Simulation summary

## Cl at the Σ11 (113)[1-10] symmetric tilt grain boundary of fcc Cu, most stable site, one solute atom per 0.85 nm²
r²SCAN results
shortest Cl-Cu distance from the solute: 2.34 Å
Bader charge of the Cl solute: -0.61 e
Voronoi volume of the Cl solute: 13.2 Å³

## Cl at the coincidence interface of Cu(111) with Ta-terminated trigonal Ta2N(0001), most stable site, one solute atom per 0.72 nm², matched at 13:9 surface cells, rotated by 13.9°, Ta2N strained by -1.2% and -1.2%
r²SCAN results
remark: an idealized interface, with no sites tried inside the Ta2N
shortest Cl-Cu distance from the solute: 2.35 Å
shortest Cl-Ta distance from the solute: 2.39 Å
shortest Cl-N distance from the solute: 3.03 Å
Bader charge of the Cl solute: -0.80 e
Voronoi volume of the Cl solute: 13.6 Å³